First-principles data

An ordered monolayer of the carboxylic acid C12H25NO2 (R-COOH → RCOO* + ½ H2, R = 11-aminoundecyl) on adsorbate-free Co(0001) surface (3.81 molecules per nm², 1 per cell) was studied in r2SCAN+rVV10 on rev-vdW-DF2 geometries (remark: not checked against measurements; uncertain by about 0.2 μB), where its adsorption-induced change in the spin magnetic moment of the ferromagnetic slab equals 0.3 μB per molecule.